Calculated properties

When an isolated sheet of AlN is calculated with MS2, the E_vac − E_VBM is 5.41 eV. When an isolated sheet of BiSbSeTe₂ is calculated with DFT-LDA, the E_vac − E_VBM is 5.17 eV.